DFT results

AuCuNi3Sn2 (Cm) was studied in r²SCAN, where its formation enthalpy equals 0.05 eV/atom.
A neutral C interstitial in Ca2Ir3ZnGa4 (P-4m2) (30-atom cell) was studied in PBEsol, where its N(E) within ~0.4 eV of EF equals 0.452 states/eV per atom.
MgCu2O4 (Imma) was studied in r2SCAN+rVV10 (remark: doubtful), where its N(E) within ~0.4 eV of EF equals 0.462 states/eV per atom and its maximum local spin moment equals 0.677 μB.
Within r²SCAN, a thin (100)-oriented layer of RuZn₃ intermetallic (thickness ≈ 7 Å, Ag substituted for the outermost Zn) is found to have a N(E) within ~0.2 eV of EF of 0.414 states/eV per atom, a spin polarization near EF of -5.00 % and a maximum local spin moment of 1.267 μB.
Within LDA, magnesium cadmium zinc telluride (Mg₂Cd₂ZnTe₅) (I4̄m2) (remark: doubtful: it includes the strain energy of another functional's geometry) is found to have a formation enthalpy of -0.48 eV/atom.
Ta substituting for Y in YPtSn (P31m) (1 in 9) was studied in HSE06, where its energy of substitution equals 2.72 eV.
A thin (100)-oriented layer of cesium rubidium calcium chloride (CsRbCaCl₄) (thickness ≈ 8 Å, Cd substituted for the outermost Ca) was studied in HSEsol, where its computed electronic band gap equals 4.46 eV.
The (010) facet of silver mercury indium sulfide (AgHg₂InS₄) (Cm) (t_film = 4.1 Å) was studied in HSE06, where its ionization energy equals 6.50 eV.